First-principles data

Q: What does r2SCAN give for Cd substituting for In in Pt7In in Fm-3m (1 in 8)?
A: The a is 7.953 Å, the mean dopant–neighbour distance over the 12 closest atoms is 2.816 Å and the change in cell volume per atom is -0.097 %.

Task: estimate the r2SCAN result for monoclinic Pd$_{4}$Au$_{2}$Cu$_{5}$ in C2/m.
Answer: a 13.50 Å, b-axis lattice constant 3.872 Å, cell parameter along the c axis 6.161 Å, ρ 12.33 g/cc, mean NN distance 2.639 Å and interaxial angle β in the conventional cell 108.0 degrees

Task: estimate the r2SCAN+D3(BJ) result for the point defect Ga$_{Pt}$ in trigonal PtSSe in P-3m1 (substituted fraction x = 1/8).
Answer: a 3.638 Å, cell parameter along the c axis 10.17 Å, mean dopant–neighbour distance over the 6 closest atoms 2.510 Å and change in cell volume per atom -2.207 %

Task: estimate the r2SCAN result for the point defect Bi$_{Te}$ (next to 5 Pb and 1 Sn) in rhombohedral Pb$_{6}$SnTe$_{7}$ in R-3 (substituted fraction x = 1/14) (remark: doubtful: the cells may differ in a second way, such as a distortion that only some of them made, so their differences needn't come from the stated change).
Answer: a 12.21 Å, cell parameter along the c axis 11.30 Å, mean dopant–neighbour distance over the 6 closest atoms 3.229 Å and change in cell volume per atom 0.692 %

Q: What does r2SCAN give for Nb substituting for Al (site 3 of 5) in TiAl3 in I4/mmm (4.17% Nb)?
A: The a is 3.884 Å, the cell parameter along the c axis is 33.26 Å, the mean dopant–neighbour distance over the 12 closest atoms is 2.828 Å and the change in cell volume per atom is 0.723 %.

Task: estimate the r2SCAN result for Sc3GaN4 in Cmmm.
Answer: a 6.233 Å, b-axis lattice constant 8.995 Å and cell parameter along the c axis 3.142 Å

Task: estimate the r2SCAN result for vanadium substituting for Mn in trigonal MoMnInC in P-3m1 (substituted fraction x = 1/8).
Answer: a 3.073 Å, cell parameter along the c axis 13.64 Å, mean dopant–neighbour distance over the 3 closest atoms 1.996 Å and change in cell volume per atom 1.475 %

Q: What does HSE06 give for orthorhombic GaSc$_{2}$N$_{3}$ in Imm2 (remark: doubtful: a label or description may not fit the structure that was computed)?
A: The a is 5.814 Å and the cell parameter along the c axis is 3.356 Å.

Q: What does PBEsol give for a thin film exposing the (110) face of MgScAu$_{2}$ (roughly 9 angstroms thick)?
A: The a is 4.670 Å, the b-axis lattice constant is 6.604 Å, the mean NN distance is 2.800 Å and the thickness between the outermost atoms is 7.037 Å.

Q: What does r2SCAN give for monoclinic Hg$_{2}$ZnSTe$_{2}$ in Cm?
A: The a is 14.62 Å, the b-axis lattice constant is 4.361 Å and the cell parameter along the c axis is 12.45 Å.

Q: What does r2SCAN give for tetragonal Hf$_{2}$O in P4$_{2}$/mnm (remark: doubtful)?
A: The a is 5.330 Å.

Q: What does r2SCAN give for the point defect W$_{Ta}$ in tetragonal Ta$_{4}$AlSi in I422 (substituted fraction x = 1/16)?
A: The a is 6.238 Å, the cell parameter along the c axis is 5.058 Å, the mean dopant–neighbour distance over the 15 closest atoms is 3.032 Å and the change in cell volume per atom is -0.673 %.

Task: estimate the r2SCAN result for the point defect Ga$_{Si}$ in orthorhombic PtSi$_{2}$ in Pnnm (substituted fraction x = 1/16).
Answer: a 5.674 Å, b-axis lattice constant 6.039 Å, cell parameter along the c axis 2.813 Å, mean dopant–neighbour distance over the 6 closest atoms 2.612 Å and change in cell volume per atom 0.549 %

Q: What does r2SCAN+D3(BJ) give for monoclinic Zr$_{3}$TaSe$_{7}$Te in Cm?
A: The a is 14.23 Å, the b-axis lattice constant is 3.719 Å and the cell parameter along the c axis is 12.92 Å.

Q: What does r2SCAN give for the point defect Pd$_{Pt}$ (site 2 of 3) in tetragonal RhPt$_{3}$Zn$_{4}$ in P4/mmm (Pd doping level: 16.7%)?
A: The a is 4.280 Å, the cell parameter along the c axis is 6.037 Å, the mean dopant–neighbour distance over the 8 closest atoms is 2.602 Å and the change in cell volume per atom is -0.211 %.

Task: estimate the HSE06 result for the point defect Ru$_{Bi}$ in tetragonal zircon BiVO$_{4}$ (substituted fraction x = 1/6).
Answer: a 7.257 Å, cell parameter along the c axis 6.363 Å, mean dopant–neighbour distance over the 8 closest atoms 2.358 Å and change in cell volume per atom -2.158 %

Q: What does r2SCAN give for the point defect Na$_{Ca}$ in a sheet of CaS$_{2}$O$_{6}$ (substituted fraction x = 1/4)?
A: The a is 5.647 Å, the thickness between the outermost atoms is 2.946 Å, the mean dopant–neighbour distance over the 6 closest atoms is 2.422 Å and the per-atom area change ΔA/A$_{0}$ is -0.279 %.

Q: What does r2SCAN+D3(BJ) give for monoclinic HfSn$_{3}$S$_{2}$Se$_{6}$ in P2/m?
A: The a is 6.557 Å, the b-axis lattice constant is 3.761 Å and the cell parameter along the c axis is 12.34 Å.

Task: estimate the PBEsol result for a thin film exposing the (100) face of YbRu$_{2}$Si$_{2}$ (roughly 8 angstroms thick).
Answer: a 4.130 Å, b-axis lattice constant 9.523 Å, mean NN distance 2.487 Å and thickness between the outermost atoms 6.204 Å

Q: What does r2SCAN+rVV10 give for Ta substituting for In in Bi2Te3-type In2Te3 in R-3m (1 in 14)?
A: The a is 4.247 Å, the cell parameter along the c axis is 30.10 Å, the mean dopant–neighbour distance over the 6 closest atoms is 2.825 Å and the change in cell volume per atom is 1.695 %.

Task: estimate the HSE06 result for trigonal Ca$_{3}$SeTe$_{2}$ in P-3m1.
Answer: a 4.403 Å, cell parameter along the c axis 10.82 Å, ρ 4.154 g/cc, mean NN distance 3.096 Å and average bond length from Ca to its 6 closest atoms 3.118 Å

Q: What does PBEsol give for Ag substituting for Pt in L12 CrPt3 in Pm-3m (1 in 24)?
A: The a is 3.867 Å, the mean dopant–neighbour distance over the 12 closest atoms is 2.751 Å and the change in cell volume per atom is 0.371 %.

Q: What does r2SCAN give for the point defect Pb$_{In}$ in tetragonal Au$_{2}$Zn$_{2}$In in I4/mmm (substituted fraction x = 1/5)?
A: The a is 3.762 Å, the cell parameter along the c axis is 13.14 Å, the mean dopant–neighbour distance over the 8 closest atoms is 3.151 Å and the change in cell volume per atom is 1.229 %.

Task: estimate the r2SCAN+rVV10 result for the point defect Sb$_{S}$ in triclinic Pt$_{4}$SSe$_{6}$Te in P1 (substituted fraction x = 1/4).
Answer: a 3.765 Å, b-axis lattice constant 6.521 Å, cell parameter along the c axis 11.12 Å, mean dopant–neighbour distance over the 3 closest atoms 2.656 Å and change in cell volume per atom 0.473 %